| Formula | Symmetry | System | Functional | Remark | Result |
|---|---|---|---|---|---|
| HBr/Si(100) at a coverage of 5.1 HBr per nm², starting from the clean p(2×2) buckled-dimer surface | - | 1.18 nm² surface cell | r²SCAN+rVV10 | a rebuilt layer, which a real surface needn't reach; from a provisional projection | ⟨ICOHP⟩ of intact Si–Si back bonds, before modification, surface Si sites taking up 1 added H -5.51 eV; post-modification mean ICOHP of surviving Si-Si back bonds at surface Si bonded to 1 added H -5.41 eV |
| rutile magnesium difluoride | - | Ruᵢ center | HSE06 | - | nearest-neighbour distance dNN of Ru (neighbour: F), charge +4 1.88 Å; nearest-neighbour distance dNN of Ru (neighbour: F), charge +3 1.97 Å; nearest-neighbour distance dNN of Ru (neighbour: F), charge +2 2.01 Å; nearest-neighbour distance dNN of Ru (neighbour: F), charge +1 2.06 Å; nearest-neighbour distance dNN of Ru (neighbour: F), charge 0 2.12 Å; nearest-neighbour distance dNN of Ru (neighbour: F), charge -1 2.08 Å |
| w-aluminium nitride | - | Sb_N center, charge +3, spin 3/2, about C3v symmetry, nucleus: N with 4 Al at 1.83 to 1.92 Å, 3.17 Å from the atom with the most spin, mean of 6 alike | PBEsol on HSE06 geometries | the ground state is unsure | isotropic ¹⁴N hfcc 2.67 MHz; ¹⁴N anisotropic hyperfine constant b (A∥ = a + 2b) 1.53 MHz; integrated spin magnetization in the atom's Voronoi volume 0.088 electrons |
| hydroxylated monoclinic ZrO2(-111), with 4.5 bridging OH per nm² | - | O atom (bonded to C, and to Zr of the surface) of intact adsorbed tricarbonyl(1,3-cyclohexadiene)ruthenium, coverage 0.75 per nm² | r²SCAN ΔSCF on r²SCAN+rVV10 geometries | its lab check passed, but had no case like this | binding energy Eb of the oxygen 1s level with respect to the vacuum level of the surface without adsorbates (calibrated to one measured line) 538.67 eV; O 1s CLS relative to the substrate component 4.01 eV; ΔBE_initial(O 1s) vs. substrate peak 3.21 eV; screening component of the substrate-referenced oxygen 1s binding-energy shift 0.80 eV |
| amorphous Ga-Zn oxide (Ga:Zn = 1:1) | - | O atom (bonded to 1 Ga and 3 Zn; 2.81 Å from the defect) at an O vacancy with one H 4.0 Å away (charge -1; as H on metal; the missing O was bonded to 2 Ga and 2 Zn; the metals nearest to the vacant site are Ga at 1.3 Å, Zn at 1.8 Å, Zn at 2.1 Å, Zn at 3.2 Å and Zn at 3.4 Å) | r2SCAN | not checked against measurements; a learned potential made the glass; metals trap two of the electrons; without the cell's charged background, about 0.2 eV higher per unit of positive charge; with the core hole its sign may differ | initial-state O 1s core-level binding energy shift relative to the O average in the defect-free film 0.34 eV; defect-induced initial-state shift in the O 1s binding energy of the same atom 0.06 eV |
| gaseous InCl2(dmp) | - | name: dichloro(3-dimethylaminopropyl)indium | binary-encounter-Bethe (BEB) theory on G0W0 levels//ωB97X-D3(BJ) | not checked against measurements | Maxwell-averaged electron ionisation rate coefficient ⟨σv⟩ at Te = 2 eV 6.5e-16 m³/s; Maxwell-averaged electron ionisation rate coefficient ⟨σv⟩ at Te = 3 eV 5.5e-15 m³/s; Maxwell-averaged electron ionisation rate coefficient ⟨σv⟩ at Te = 5 eV 3.7e-14 m³/s; Maxwell-averaged electron ionisation rate coefficient ⟨σv⟩ at Te = 10 eV 1.9e-13 m³/s |
| hexagonal lanthanum sesquioxide | - | Sc_La center, charge +1, spin 1/2, about Cs symmetry, nucleus: La with 7 O at 2.34 to 2.80 Å, 2.8 Å from the atom with the most spin, mean of 2 alike | r²SCAN on HSE06 geometries | the isotropic part lacks core polarization | ¹³⁹La isotropic hyperfine coupling constant -12.9 MHz; ¹³⁹La dipolar hyperfine term A_dip (A∥ = A_iso + 2A_dip) -1.08 MHz |
| otherwise H-covered Si(110) | - | reaction SnH3* + H* → SnH2* + H2(g) (elimination from an adsorbed fragment; the group's H leaves with the other site's H) at two bonded surface atoms (Ge-SnH3 and Ge-H), 1.25 nm² cell | HSE06-D3(BJ)//r²SCAN+rVV10 | not checked against measurements | Ea 1.56 eV |
| interfacial H at coincident Cu(111)/W(110) | - | area per solute 1.11 nm², surface cell ratio 10:8, relative rotation 5.3°, residual W strain -0.3% / -2.3% | PBEsol | the same calculation in r2SCAN missed its lab check; an idealized interface, with no sites tried inside the W; the conductor would break within itself first | Rice-Wang ΔW_sep per solute, solute retained on the cleaved Cu surface (< 0 embrittling) -0.39 eV |
| V_Al defect in the interface region of Al₂O₃ on Al₀.₂₅Ga₀.₇₅N(0001) | - | depth 4.1 Å in Al₀.₂₅Ga₀.₇₅N, interface 2 = N-polar (0001̄) Al₀.₂₅Ga₀.₇₅N meeting Al₂O₃, 4 N nearest neighbours | HSE06 | one site in one model; a metastable level; a broken-symmetry spin state; this method missed its lab check | +1/0 trap level above the Al₀.₂₅Ga₀.₇₅N valence band edge 0.88 eV; trap level (+1/0) below EC of Al₀.₂₅Ga₀.₇₅N 2.83 eV; thermodynamic charge-state transition energy (+1/0) measured from the valence band top of amorphous Al₂O₃ 1.92 eV; (+1/0) charge transition level below the CBM of amorphous Al₂O₃ 3.51 eV |
| pristine α-quartz SiO₂(0001) reconstructed to close the surface with siloxane bridges | - | reaction SiH2(NEt2)2 → SiH2(NEt2)* + NEt2* (dissociative adsorption), 1.44 nm² supercell | r²SCAN+rVV10 | the saddle may be that of another motion | ΔZPE (adsorbed reactants → transition state) -0.01 eV; ΔZPE‡ relative to the separated reactants -0.01 eV |
| In-Ga-O in the amorphous phase (In:Ga at. ratio 1:5) | - | Ga atom (bonded to 4 O at 1.82 to 1.93 Å), defect-free, melt-quenched sample 8 | r²SCAN with semicore states | such values missed their lab check; a learned potential made the glass | ⁷¹Ga quadrupole coupling C_Q (eQV_zz/h) 36.9 MHz |
| diamond-cubic germanium | Fd3̄m, no. 227 | Te_Ge center, zero net charge | r²SCAN + T-matrix | not checked against measurements; sensitive to a small gap between the defect's levels | ν_res, lowest resonant scattering frequency of phonons, sharp or broad, from phase shifts 4.8 THz |
| gaseous SiH2(iBu) | - | name: dihydrido(isobutyl)silicon | G0W0@ωB97X-D3(BJ)//ωB97X-D3(BJ) | not checked against measurements | IE of occupied level 13, numbered from the top with degenerate levels merged 17.3 eV; IE of occupied level 14, numbered from the top with degenerate levels merged 19.0 eV; IE of occupied level 15, numbered from the top with degenerate levels merged 22.3 eV; IE of occupied level 16, numbered from the top with degenerate levels merged 25.5 eV |
| [NbO(O₂)₂(H₂O)₂]⁻ + H₂O₂ = [Nb(O₂)₃(H₂O)₂]⁻ + H₂O (aqueous) | - | ligand, in any protonation state: peroxide | ωB97M-V/SMD//B3LYP-D4 with no outer waters | not checked against measurements, and ωB97M-V/SMD's mean absolute error on binding constants is 9.3 log units | log_10 K (25 °C) 3.0; ΔrG° at 25 °C -16.9 kJ mol⁻¹ |
| layered hexagonal Al₀.₆₇Sc₀.₃₃N (layers constrained to be planar) co-doped with 2.08% Zn on the cation sublattice and 2.08% O on the anion sublattice | - | stress-free, Al₃₁Sc₁₆ZnN₄₇O SQS supercell, one configuration | HSE06 on r²SCAN+rVV10 geometries | not checked against measurements | valence band offset relative to the wurtzite phase (anion-aligned) 1.12 eV; lowest unoccupied level relative to that of the wurtzite phase, aligned at the anions -0.54 eV |
| bare Al(111) | - | reaction WCl5 → WCl4* + Cl* (dissociative adsorption), 1.10 nm² cell | RPBE//r²SCAN+rVV10 | not checked against measurements | reactant adsorption energy (negative if bound) -1.33 eV; E_rxn (product vs. separated reactants) -1.63 eV; E_rxn at the most stable site found (product vs. separated reactants) -1.89 eV |
| substitutional N on the O site in the TiN(001)/m-HfO₂(010)/TiN(001) MIM stack, O-rich by 3.7 per nm² | - | 3-fold Hf-coordinated site in m-HfO₂, 7.3 Å from the electrode's outermost plane at interface 1, 9.4×10¹³ cm⁻² | HSE06 | one site in one model | charge state at the electrode Fermi level -1 e; Bader electrons gained by the electrode from the defect -0.44; d_min of the N atom (bond to Hf) 1.980 Å; Q_Bader(N) -1.72 e |
| AlN in the flat-layer P6_3/mmc-type hexagonal structure (planarity imposed), 4.17% of cation sites occupied by Fe | - | stress-free, Al₄₆Fe₂N₄₈ SQS supercell, one configuration | PBEsol | the same calculation in HSE06 missed its lab check | computed band-gap energy (counting any defect levels) 0.33 eV |
| aqueous cleavage of the Si-O bond of Si(OH)2-O in the ring Si(OH)2O(SiH2O)3 (a cluster model of SiO2) by OH⁻ with N(CH3)4⁺ | - | 3 additional explicit water molecules, 1 M preassociated etchant, associative pathway | LC-ωPBE-D3(BJ)/SMD//B3LYP-D4 | this method missed its lab check | ΔG(separated reactants → reactant complex) at 25 °C -19.0 kJ mol⁻¹; ΔG‡(TS1) vs. separated reactants (Si–O formation + H transfer, 25 °C) 38.1 kJ mol⁻¹; G(adduct intermediate) − G(separated reactants) at 25 °C -3.2 kJ mol⁻¹; Gibbs free energy of TS2 (Si–O bond cleavage) relative to the separated reactants at 25 °C 25.2 kJ mol⁻¹; ΔG of the product complex vs. separated reactants (25 °C) -21.7 kJ mol⁻¹ |
| gas-phase dissociative electron attachment e⁻ + MnCp(CO)(N2) → MnCp(CO)⁻ + N2 | - | - | B2GP-PLYP-D3(BJ)//ωB97X-D3(BJ) | not checked against measurements; a ground state's spin is unsure; spin-contaminated | 0 K thermochemical limit for the reaction -0.04 eV |
| exchange reaction WOF₄(g) + Al(CH₃)₂Cl(g) → WOClF₃(g) + Al(CH₃)₂F(g) | - | - | collision-limit rate theory on r²SCAN-D4//ωB97X-D3(BJ) | not checked against measurements; no saddle was found, and the real rate may be far lower; a second search found a slower path, over a saddle | log10 rate constant (upper bound, cm3 molecule-1 s-1, 100 °C, high-P limit) -9.8; log10 rate constant (upper bound, cm3 molecule-1 s-1, 200 °C, high-P limit) -9.7; log10 rate constant (upper bound, cm3 molecule-1 s-1, 300 °C, high-P limit) -9.6; log10 rate constant (upper bound, cm3 molecule-1 s-1, 400 °C, high-P limit) -9.6 |
| K atom inserted into amorphous TeO₂ | - | EF = E_CBM − Eg/2 | r2SCAN | not checked against measurements; a learned potential made the glass | thermodynamically stable charge state 1 e |
| single Cr atom adsorbed at the B step edge (triangular microfacet) of Ru(0001) | - | - | PBEsol | functionals disagree on its spin | ΔE(terrace → step foot) -0.520 eV |
| Ge(001)-(2×1):H surface, apart from the reacting sites | - | reaction Ge2H6(g) → GeH3* + GeH3* (dissociative adsorption; GeH3 goes to the Ge atom and GeH3 to the Ga atom) at the two atoms of one dimer (bare Ge and bare Ga), 2.56 nm² surface cell | transition-state theory on rev-vdW-DF2//r²SCAN+rVV10 | r2SCAN+rVV10 missed its lab check on barriers | log10 of the gas-surface reaction rate in s⁻¹ per free site at a reactant gas pressure of 1 Torr and 300 °C -0.6; log10 of the gas-surface reaction rate in s⁻¹ per free site at a reactant gas pressure of 1 Torr and 400 °C -0.2; log10 of the gas-surface reaction rate in s⁻¹ per free site at a reactant gas pressure of 1 Torr and 500 °C 0.1; lg(k/s⁻¹), adsorbed state → TS, at 300 °C 6.8; lg(k/s⁻¹), adsorbed state → TS, at 400 °C 7.7; lg(k/s⁻¹), adsorbed state → TS, at 500 °C 8.3 |
| vanadium disilicide (VSi₂) | P6₂22, no. 180 | P on Si's site near Si on V's site | r2SCAN | not checked against measurements | formation energy relative to that of off-center P on V's site -0.32 eV |
| TiN | Fm-3m | ordered alloy with Zr on 1 of 8 Ti sites, neutral Ti7ZrN8 cell of symmetry Fm-3m, in tension along [100], other stresses relaxed | r2SCAN | - | true stress σ at a tensile strain of 15% 32.6 GPa; true stress σ at a tensile strain of 17.5% 31.9 GPa; true stress σ at a tensile strain of 20% 30.8 GPa |
| clean GaN(101̄0) | - | surface Ga atom (bonded to 3 N, and to Cl of the adsorbate; 0.2 Å below the adsorbate-free surface's top heavy atom; one of 2 alike) beside reacted SiCl4 (split into Cl3Si (on Ga and N) and Cl (on Ga)), adsorbed at an areal density of 1.01/nm² | r²SCAN on r²SCAN+rVV10 geometries | other products may be lower | atoms-in-molecules (AIM) charge on Ga in the ground state 1.57 e; atoms-in-molecules (AIM) charge on Ga with the core vacancy present and its charge counted 1.88 e; range of initial-state Ga 2p3/2 core-level shifts among like atoms (max − min) 0.30 eV |
| the aqueous cleavage of the Si-O bond of SiF3-OSi(OH)3 (a cluster model of SiO2) by HF | - | 6 further explicit waters, etchant at 1 mol/L, associative path | PBE0-D3(BJ)/SMD//B3LYP-D4 | this method missed its lab check; the change with temperature is unreliable | decadic logarithm of the Eyring–Polanyi rate per bond in s⁻¹ at 80 °C with etchant at 1 mol dm⁻³ 7.1 |
| transition state of the gas-phase abstraction Rh(MeCp)(chd) + Cl → Rh(cyclo[C(CH2)CHCHCHCH])(chd) + HCl | - | doublet path; chd: 1,3-cyclohexadiene | ωB97X-D3(BJ) | - | d(C–H) of the breaking bond 1.26 Å; Mayer bond order (MBO) of the C–H bond being broken 0.60; Cl-H distance (forming bond) 1.66 Å; Mayer bond order (MBO) of the Cl–H bond being formed 0.40 |
| alpha-quartz germanium(IV) oxide | - | (Al_Ge + P_Ge) complex, charge +1, spin 1/2, about C1 symmetry, nucleus: Al with 4 O at 1.69 to 1.85 Å, part of the defect, 1.85 Å from the atom with the most spin | DD-PBE0 on HSE06 geometries | HSE06, which gave the structure, may spread the hole too far | integrated spin magnetization in the atom's Voronoi volume -0.011 electrons |
| monoclinic hafnium(IV) oxide | P2₁/c, no. 14 | (La_Hf + Nb_Hf) complex, charge +2, spin 1, about C1 symmetry, nucleus: La with 7 O at 2.31 to 2.43 Å, part of the defect, 4.3 Å from the atom with the most spin | PBEsol on HSE06 geometries | - | integrated spin magnetization in the atom's Voronoi volume 0.032 electrons |